Computed values

Ba2CaAl (Imm2) by r²SCAN -> maximum ρλ over the transport axes 80.7 ×10⁻¹⁶ Ω m², transport spin polarisation 0.0 %
tetragonal LaAsTe (P4/nmm, No. 129) by r2SCAN+rVV10 -> maximum ρλ over the transport axes 53.9 ×10⁻¹⁶ Ω m²
YAg4Al8 (I4/mmm) by r²SCAN -> maximum ρλ over the transport axes 19.3 ×10⁻¹⁶ Ω m²
rhombohedral Au4CuMg2La (R-3m, No. 166) by r²SCAN -> maximum ρλ over the transport axes 23.4 ×10⁻¹⁶ Ω m²
monoclinic ZnRh2Ni6 (C2/m, No. 12) by r²SCAN -> maximum ρλ over the transport axes 12.6 ×10⁻¹⁶ Ω m², transport spin polarisation 66 %
orthorhombic Mn2La3N5 (Immm, No. 71) by r²SCAN -> maximum ρλ over the transport axes 185 ×10⁻¹⁶ Ω m²
orthorhombic Nb2Ge (Pnma, No. 62) by r²SCAN -> maximum ρλ over the transport axes 27.9 ×10⁻¹⁶ Ω m²
tetragonal IrRuScSi2 (I-4m2, No. 119) by r²SCAN -> maximum ρλ over the transport axes 17.5 ×10⁻¹⁶ Ω m²
orthorhombic Pt2Ru2La5 (Cmce, No. 64) by r²SCAN -> maximum ρλ over the transport axes 31.1 ×10⁻¹⁶ Ω m²
hexagonal Tc2Y (P6_3/mmc, No. 194) by r²SCAN -> maximum ρλ over the transport axes 13.0 ×10⁻¹⁶ Ω m²
orthorhombic PtPd14Ni (Amm2, No. 38) by r²SCAN -> maximum ρλ over the transport axes 12.8 ×10⁻¹⁶ Ω m², transport spin polarisation 23 %
HfNbSb (Pmmn) by r²SCAN -> maximum ρλ over the transport axes 43.7 ×10⁻¹⁶ Ω m²
monoclinic Ti2Zr4C3Sb3 (C2/c, No. 15) by r²SCAN -> maximum ρλ over the transport axes 27.4 ×10⁻¹⁶ Ω m²
Ga4Al2Sn (P-1) by r²SCAN -> maximum ρλ over the transport axes 9.35 ×10⁻¹⁶ Ω m²
ScTe (P63/mmc) by r²SCAN -> maximum ρλ over the transport axes 42.4 ×10⁻¹⁶ Ω m²
orthorhombic Mg3Sc5 (Cmmm, No. 65) by r²SCAN -> maximum ρλ over the transport axes 23.8 ×10⁻¹⁶ Ω m²
monoclinic BiLa4AsTe2 (P2/m, No. 10) by r2SCAN+rVV10 -> maximum ρλ over the transport axes 27.1 ×10⁻¹⁶ Ω m²
tetragonal Cu5Pd2Rh (I4/mmm, No. 139) by r²SCAN -> maximum ρλ over the transport axes 14.6 ×10⁻¹⁶ Ω m², transport spin polarisation 29 %
tetragonal Al4Mn5V (P4/mmm, No. 123) by r²SCAN -> maximum ρλ over the transport axes 26.3 ×10⁻¹⁶ Ω m², transport spin polarisation 65 %
Sr6Zn2In (Immm) by r²SCAN -> maximum ρλ over the transport axes 45.8 ×10⁻¹⁶ Ω m², transport spin polarisation 14 %
monoclinic NiZrHfSi2 (C2/m, No. 12) by r²SCAN -> maximum ρλ over the transport axes 22.9 ×10⁻¹⁶ Ω m²
orthorhombic Au6TiHf (Pmm2, No. 25) by r²SCAN -> maximum ρλ over the transport axes 25.0 ×10⁻¹⁶ Ω m², transport spin polarisation -20 %
orthorhombic InZr2B2 (Cmmm, No. 65) by r²SCAN -> maximum ρλ over the transport axes 20.2 ×10⁻¹⁶ Ω m²
orthorhombic La4Te3S (Cmmm, No. 65) by r2SCAN+rVV10 -> maximum ρλ over the transport axes 58.4 ×10⁻¹⁶ Ω m²
Cr2IrAl2B2 (Cmmm) by r²SCAN -> maximum ρλ over the transport axes 64.8 ×10⁻¹⁶ Ω m², transport spin polarisation -49 %
monoclinic SnGa3Ir2Ca2 (Cm, No. 8) by r²SCAN -> maximum ρλ over the transport axes 30.8 ×10⁻¹⁶ Ω m²
tetragonal Sn2AuPtBa (P4/nmm, No. 129) by r²SCAN -> maximum ρλ over the transport axes 28.6 ×10⁻¹⁶ Ω m²
monoclinic Co2Fe6Mn (C2/m, No. 12) by r²SCAN -> maximum ρλ over the transport axes 12.6 ×10⁻¹⁶ Ω m², transport spin polarisation 68 %
tetragonal NbTiSi2As2 (P4mm, No. 99) by r²SCAN -> maximum ρλ over the transport axes 50.8 ×10⁻¹⁶ Ω m²
La2IrAgAu (P4/nmm) by r²SCAN -> maximum ρλ over the transport axes 35.0 ×10⁻¹⁶ Ω m²
rhombohedral Sb3Te (R-3m, No. 166) by r2SCAN+rVV10 -> maximum ρλ over the transport axes 8.21 ×10⁻¹⁶ Ω m²
tetragonal Fe2UGe2 (I4/mmm, No. 139) by r²SCAN -> maximum ρλ over the transport axes 18.1 ×10⁻¹⁶ Ω m², transport spin polarisation 51 %